{"compound": "MoTi2P2", "space_group": "No. 127", "method": "PBEsol", "K_0 [GPa]": 193}
{"compound": "InGa2AlP2As2", "space_group": "Fmm2", "method": "GFN1-xTB (tight binding)", "K_0 [GPa]": 68}
{"compound": "Cu2AgTaSSe3", "space_group": "Cm", "method": "PBEsol", "K_0 [GPa]": 35}
{"compound": "MnCoNi2", "space_group": "P4/mmm", "method": "MEAM (force field)", "K_0 [GPa]": 182}
{"compound": "Ti6HfCN6", "space_group": "R3m", "method": "PET-OMat-S (machine-learned potential)", "K_0 [GPa]": 263}
{"compound": "ordered Ta0.5Nb0.5MoAs4", "space_group": "No. 6", "method": "MACE-MPA-0 (machine-learned potential)", "K_0 [GPa]": 151}
{"compound": "YBiC3N6", "space_group": "R3c", "method": "MACE-MPA-0 (machine-learned potential)", "K_0 [GPa]": 83}
{"compound": "BiSc4Te3", "space_group": "No. 65", "method": "r2SCAN", "K_0 [GPa]": 66}
{"compound": "Al4Ta2Zr", "space_group": "No. 139", "method": "PBEsol", "K_0 [GPa]": 143}
{"compound": "HgZn4SeTe4", "space_group": "R3m", "method": "PBEsol", "K_0 [GPa]": 50}
{"compound": "CuRu4Nb3", "space_group": "No. 139", "method": "PET-MAD-S 1.6 (machine-learned potential)", "K_0 [GPa]": 198}
{"compound": "Rb6TeSF2", "space_group": "No. 225", "method": "LDA", "K_0 [GPa]": 27}